1. a-In–Ga–Zn–O with cation ratio In:Ga:Zn = 3:2:1, Ga atom (bonded to 4 O at 1.84 to 1.88 Å), defect-free quenched configuration #6: HSE06 on r2SCAN geometries (remark: such values missed their lab check; a learned potential made the glass; the sign means little, as η is near 1) C_Q(⁷¹Ga) -14.3 MHz